DFT results

r2SCAN predicts that ordered Cs0.5Rb0.5ICl6 (R-3m, #166) has a lowest photon energy hν with α ≥ 10 μm⁻¹ of 2.477 eV, a reflectance R at λ = 589 nm of 21.55 %, a real refractive index (589 nm) of 2.733, an extinction coefficient k at 589 nm of 0.000, a real refractive index (193 nm) of 0.855 and an extinction coefficient k at 193 nm of 0.000.